Relaxed structures from a DFT study of Ru substituting for Ti at the (131) twin boundary in C54 TiSi2

They can include metastable forms and reference structures, such as a clean host or a free molecule. Learned potentials proposed many of the starting structures, and made any amorphous part.

A bicrystal and its third vector (RuSi48Ti23), relaxed in r2SCAN:
72
Lattice="4.885 0 -0.0015 1.3787 7.4843 -0.0111 -0.0086 -0.0392 27.5384" pbc="T T T"
Ti 1.403 2.963 0.416
Si 5.226 5.361 0.406
Si 2.606 0.576 0.453
Si 0.209 0.777 0.943
Ti 2.747 5.871 0.973
Si 3.83 3.393 1.128
Ti 5.134 6.972 2.638
Si 2.581 1.948 2.678
Si 1.451 4.503 2.744
Ti 5.032 2.375 3.244
Si 3.887 4.83 3.244
Si 2.686 7.366 3.306
Si 3.776 1.029 5.02
Ti 2.598 3.514 5
Si 1.421 5.988 4.978
Si 1.331 1.371 5.529
Si 5.042 3.898 5.588
Ti 3.863 6.382 5.556
Si 3.766 2.499 7.24
Ti 0.057 0.021 7.272
Si 2.598 5.038 7.312
Si 5.041 5.381 7.827
Si 2.498 0.411 7.879
Ti 1.323 2.897 7.851
Ti 3.759 4.02 9.546
Si 2.594 6.498 9.523
Si 4.929 1.548 9.587
Si 2.49 1.905 10.1
Si 1.318 4.418 10.151
Ti 5.033 6.903 10.241
Ti 1.251 0.503 11.793
Si 4.912 3.045 11.774
Si 3.733 5.538 11.988
Si 1.315 5.791 12.388
Si 3.692 1.069 12.501
Ti 2.461 3.378 12.49
Si 0.957 1.841 14.025
Si 3.538 7.073 14.149
Ti 4.855 4.442 14.173
Si 5.975 6.67 14.803
Si 2.415 3.939 14.947
Ru 3.554 1.594 14.984
Si 3.675 5.486 16.39
Ti 1.101 0.408 16.515
Si 4.828 2.891 16.584
Ti 1.231 5.061 17.009
Si 3.545 0.053 17.138
Si 2.365 2.552 17.083
Si 4.823 1.431 18.773
Ti 3.661 3.892 18.779
Si 2.482 6.36 18.817
Si 4.929 6.027 19.327
Ti 2.38 1.017 19.363
Si 1.217 3.51 19.394
Si 2.493 4.907 21.031
Si 3.652 2.371 21.11
Ti 6.196 7.38 21.074
Si 1.212 2.024 21.62
Ti 4.936 4.508 21.643
Si 3.754 6.986 21.682
Si 3.646 0.9 23.347
Ti 2.486 3.377 23.347
Si 1.331 5.864 23.377
Si 4.926 2.99 23.942
Si 3.783 5.505 23.878
Ti 1.209 0.519 23.973
Si 1.31 4.301 25.649
Ti 4.976 6.832 25.718
Si 2.493 1.809 25.784
Si 2.522 6.359 26.016
Si 4.904 1.604 26.117
Ti 3.77 3.981 26.198
